Computed values

Within DFT-r2SCAN, Pt₂AuCu(112̄0) (P6₃/mmc, no. 194) (d_slab = 6.9 Å) (remark: doubtful) is found to have an average DOS within approximately ±0.2 eV of the Fermi level of 0.563 states/eV per atom.
orthorhombic iridium monosilicide(110) (d_slab = 7.0 Å) was studied in SOGGA, where its average DOS within approximately ±0.2 eV of the Fermi level equals 0.486 states/eV per atom.
Within DFT-PBEsol, a film, in (101) orientation, of PtAl₄Ge (~14 Å thick, indexed on the ordered crystal's axes, outermost Al replaced by In) is found to have an average DOS within approximately ±0.2 eV of the Fermi level of 0.321 states/eV per atom.
Within DFT-HSE06, BaCaAg₂Zn₂(112̄0) (P3̄m1, no. 164) (d_slab = 7.0 Å) is found to have an average DOS within approximately ±0.2 eV of the Fermi level of 0.528 states/eV per atom.
HfZrTaS6 (P312) was studied in TM, where its average DOS within approximately ±0.2 eV of the Fermi level equals 0.404 states/eV per atom.
A film, in (110) orientation, of TaPt (t_film ≈ 9 Å, surface ∥ parent {11-22}_hex) was studied in HSE12, where its average DOS within approximately ±0.2 eV of the Fermi level equals 0.428 states/eV per atom.
TiRh₅Zn₂ (I4/mmm, no. 139) was studied in DFT-r2SCAN, where its average DOS within approximately ±0.2 eV of the Fermi level equals 0.501 states/eV per atom.
Within DFT-r2SCAN, Ce₂Si₇ (Cmmm, no. 65) is found to have an average DOS within approximately ±0.2 eV of the Fermi level of 0.785 states/eV per atom.